crystal & space group & theory & result & experiment \\
\hline
Ba2HfTiO6 & Fm-3m & DFT-HSE06 & static permittivity 85.7 & BaHf0.5Ti0.5O3 (alloy, amorphous): static permittivity = 18 (film, at 100 kHz, as deposited at 400 C, approximate, capacitance-voltage) \\
intermetallic La₂Al₇ & P3̄m1, trigonal & DFT-r2SCAN & bulk modulus 73 GPa & - \\